Calculated properties

We ran DFT (PBE) on ordered LiTa₀.₅Nb₀.₅O₃ (R3̄, rhombohedral) (+1.5% biaxial strain in the (0001) plane) and found that its theoretical bandgap is 2.83 eV.

When CoB (Cmcm, orthorhombic) (+2.4% uniaxial strain along [100], other dimensions held) is calculated with DFT (PBE), the theoretical bandgap is 0.00 eV. Experimentally, unstrained CoB (Pnma) has a band gap of 0 eV (a metal, no gap).

We ran PBE0@PBE on LiTl₂InF₆ (Fm3̄m, cubic) (+1% uniaxial strain along [001]) and found that its theoretical bandgap is 6.00 eV.

When In₂TeP (Imma, orthorhombic) (at 8 GPa) is calculated with r2SCAN+D3(BJ), the theoretical bandgap is 0.00 eV.

We ran HSE06@PBE on ordered Ge₀.₇₅Si₀.₂₅ (P4̄m2, tetragonal) (-1% uniaxial strain along [001]) and found that its theoretical bandgap is 0.68 eV.

We ran HSE06@PBE on K₂TeOF₄ (Cmcm, orthorhombic) (at 3 GPa) and found that its theoretical bandgap is 6.44 eV.

When ordered BiIn₀.₅Ga₀.₅O₃ (P6̄m2, hexagonal) is calculated with GW (G₀W₀@PBE), the theoretical bandgap is 2.03 eV.

We ran DFT (PBEsol) on Sc₃PbC (Pm3̄m, cubic) and found that its theoretical bandgap is 0.00 eV.

We ran HSE06@PBE on ordered Cd₀.₈Zn₀.₂Te (Imm2, orthorhombic) (-1% biaxial strain in the (001) plane) and found that its theoretical bandgap is 1.43 eV. Experimentally, Cd0.8Zn0.2Te (alloy, F-43m) has an optical gap of 1.57 eV (300 K, transmission cut-on energy, optical transmission).

We ran r2SCAN+rVV10 on Sn₂VSiGe₄ (Pm, monoclinic) (on the lattice of Sn2PbSiGe4) and found that its theoretical bandgap is 0.00 eV.

When CaZnNI (R3m) is calculated with HSE06@PBE, the theoretical bandgap is 0.91 eV.

When ordered Sn₀.₈₇₅Si₀.₁₂₅ (P3m1, trigonal) (-0.75% biaxial strain in the (0001) plane) is calculated with DFT (PBEsol), the theoretical bandgap is 0.00 eV.

When Ta₂NbN₃ (P3, trigonal) is calculated with LAK, the theoretical bandgap is 0.00 eV.

When HfSiO₄ (F4̄3m, cubic) (-2.4% biaxial strain in the (001) plane, other dimensions held) is calculated with HSE06@PBE, the theoretical bandgap is 6.43 eV. When unstrained HfSiO4 (amorphous) is measured, the band gap is 6.0 eV.

When zinc-blende ZnSe (F-43m) (-3% biaxial strain in the (001) plane) is calculated with PW91, the theoretical bandgap is 1.33 eV. In the lab, unstrained ZnSe (zincblende, F-43m) shows a band gap of 2.67 eV.

We ran r2SCAN meta-GGA on ZrTa₄C₅ (C2/m, monoclinic) (+0.8% biaxial strain in the (001) plane) and found that its theoretical bandgap is 0.00 eV.